| formula | space group | functional | remark | magnetic moment [μB per atom] | experimental value |
|---|---|---|---|---|---|
| SnRbCl3 | No. 62 | r2SCAN+rVV10 | - | 0.00 | - |
| Rh2MgCaB2 | No. 164 | r2SCAN meta-GGA | - | 0.00 | - |
| GaMnMg | No. 74 | r2SCAN meta-GGA | - | 0.00 | - |
| ScPS | No. 129 | r2SCAN meta-GGA | - | 0.00 | - |
| GdCrF6 | Fm-3m | GGA-PBE | - | 0.50 | - |
| VCr2Mn2Se6 | No. 148 | r2SCAN meta-GGA | - | 1.18 | - |
| Pt2BaNa2 | No. 164 | GGA-PBE | - | 0.00 | - |
| LiI | No. 63 | r2SCAN+rVV10 | - | 0.00 | - |
| FeLaSi | No. 129 | GGA-PBE | - | 0.00 | - |
| NaCaYF6 | P312 | r2SCAN meta-GGA | - | 0.00 | - |
| ThOF2 | P63/mmc | r2SCAN+rVV10 | - | 0.00 | - |
| filled skutterudite Fe4NdP12 | - | GGA-PBE | 4f moments left out | 0.00 | saturation moment per atom 0.101 μB (filled skutterudite, single crystal, 1.4 K, at 5 T, magnetization) |
| Pt2MgSc | No. 139 | r2SCAN meta-GGA | - | 0.00 | - |
| Pd6CuZn2Tl | P4/nmm | r2SCAN meta-GGA | - | 0.00 | - |
| AuTm2 | No. 62 | r2SCAN meta-GGA | 4f moments left out | 0.00 | - |
| Ni6MnMg | No. 225 | r2SCAN meta-GGA | - | 0.80 | - |
| Ga2CuRh3 | No. 164 | GGA-PBE | - | 0.00 | - |
| Pb2O3 | No. 173 | r2SCAN meta-GGA | - | 0.00 | - |
| Be4CoMn | No. 186 | r2SCAN meta-GGA | - | 0.67 | - |
| CeCu2Si2 | I4/mmm | r2SCAN meta-GGA | - | 0.00 | - |
| SnScCsSe3 | No. 63 | r2SCAN meta-GGA | - | 0.00 | - |
| Hf3Tl2O7 | No. 11 | HSE06 hybrid DFT | - | 0.00 | - |
| AgNaI2 | No. 65 | r2SCAN meta-GGA | - | 0.00 | - |
| Na2P3 | No. 12 | r2SCAN+rVV10 | - | 0.00 | - |
| Pt2GdSi2 | No. 129 | r2SCAN+rVV10 | the magnetic order is undecided | 0.00 | - |
| TlNd3 | No. 221 | GGA-PBE | 4f moments left out | 0.00 | - |
| AuNb4 | No. 69 | r2SCAN meta-GGA | - | 0.00 | - |
| double perovskite MoNiBa2O6 | No. 225 | r2SCAN+rVV10 | - | 0.00 | - |
| HgCl | No. 14 | r2SCAN+rVV10 | - | 0.00 | - |
| Co6H | No. 162 | r2SCAN meta-GGA | - | 1.49 | - |
| Li4Fe3O7 | C2/m | r2SCAN+U | - | 0.86 | - |
| β-Fe2O5P | - | r2SCAN+rVV10 | - | 0.00 | - |